First-principles data

HSE06 on r²SCAN geometries gives a Ga atom (bonded to 5 O; 3.53 Å from the defect) at interstitial H (charge +1; as a hydroxyl; nearest metals Zn at 2.5 Å, Zn at 2.5 Å, In at 2.8 Å, Zn at 3.4 Å and In at 3.5 Å) in low-density amorphous InGaZnO<sub>4</sub> (5.53 g/cm³) (remark: such values missed their lab check; a learned potential made the glass) a ⁷¹Ga quadrupole coupling constant (C_Q) of -14.3 MHz.